{"compound": "Cu2MgMn3O8", "space_group": "P4332", "system": "transition: Curie", "method": "HSE06 fit to orders, Monte Carlo", "Curie point from an HSE06 fit to magnetic orderings [K]": 78, "observed": "CuMg0.5Mn1.5O4 (alloy, spinel, Fd-3m): Curie temperature = 57 K"}
{"compound": "Sr₅CaRu₃H₁₈", "space_group": "#119", "method": "DFT-r2SCAN", "K0 [GPa]": 54}
{"compound": "Rh₂Pd₃Bi₄", "space_group": "#38", "method": "r2SCAN+rVV10", "net magnetic moment μ [μB per atom]": 0.00}
{"compound": "Zr₃V₃C", "space_group": "#227", "system": "(100)-oriented surface", "method": "DFT-PBEsol", "surface formation energy [J m⁻²]": 2.36}
{"compound": "TlGaAs₂", "space_group": "#122", "method": "r2SCAN+rVV10", "net magnetic moment μ [μB per atom]": 0.00}
{"compound": "InGe₂", "space_group": "#63", "method": "DFT-r2SCAN", "average volume per atom [Å3/atom]": 24.2}
{"compound": "Cu5AgP2", "space_group": "P4/nmm", "method": "r2SCAN+rVV10", "average volume per atom [Å3/atom]": 13.6}
{"compound": "La₇B", "space_group": "#162", "method": "DFT-r2SCAN", "theoretical density [g/cm^3]": 5.97, "cohesive energy Ec [eV atom⁻¹]": 4.29, "Fermi-level density of states [per eV per atom]": 0.85}